SrNbO₃ (010)/BaHfN₂ (001) stack / r2SCAN+rVV10 with HSE06 band edges (remark: this method failed a lab check: a barrier's change between two metals on one substrate) / electron injection barrier: -0.0208 eV / hole injection barrier: 2.16 eV
W/Cd₂SeTe (110) Schottky contact / r2SCAN with HSE06 band edges (remark: this method failed a lab check: a barrier's change between two contacts on one III–V crystal; this method failed a lab check: a barrier's change between two nitrides or other such compounds on Si or Ge) / electron injection barrier: -0.600 eV / hole injection barrier: 1.70 eV
Ta (111)/SrMg₂Bi₂ (0001) stack / r2SCAN+rVV10 with HSE06 band edges (remark: this method failed a lab check: a barrier's change between two metals on one substrate) / electron injection barrier: 0.0661 eV
Nb₂Se (001)/RbSmS₂ (0001) stack / r2SCAN+rVV10 with HSE06 band edges (remark: this method failed a lab check: a barrier's change between two metals on one substrate; 4f levels left out) / electron injection barrier: 2.80 eV / hole injection barrier: 0.292 eV
Fm-3m NiSi2(111) on Pnnm CaCl2(010) / r2SCAN+rVV10 with HSE06 band edges (remark: this method failed a lab check: a barrier's change between two metals on one substrate) / electron injection barrier: 3.20 eV / hole injection barrier: 3.84 eV
amorphous Ti₀.₅Zr₀.₅O₁.₄₅N₀.₃₆/4H-SiC insulator-semiconductor interface / r2SCAN with hybrid band edges (remark: a learned potential made the glass; this method failed a lab check: barrier for electrons) / electron injection barrier: -0.423 eV
Al₂O₃ (100) (β-gallia structure)–Cu (111) interface / r2SCAN+rVV10 with HSE06 band edges / electron injection barrier: 2.88 eV; vs experiment: Cu on Al2O3 (amorphous): Schottky barrier for electrons 3.6 eV (ALD film on (100) Si, not crystallized, internal photoemission)
Nb₅Ge₃ (211)/Th₃N₄ (0001) stack / r2SCAN+rVV10 with HSE06 band edges (remark: this method failed a lab check: a barrier's change between two metals on one substrate) / electron injection barrier: 0.483 eV / hole injection barrier: 1.75 eV